Calculated properties

Calculations on Ti₂Ru₃In [P4/mmm, #123] with HSE06 (remark: without LO-TO splitting) yield an ω_max(Γ) of 361 cm⁻¹.